Compound; Space group; Method; Remark; Result
CaYNiF₇; P2₁, no. 4; r2SCAN+U; -; mean atomic volume 12.4 Å³ per atom
BaIn₂Bi₂; R-3m, no. 166; r2SCAN+rVV10; without spin-orbit coupling; computed energy band gap 0.00 eV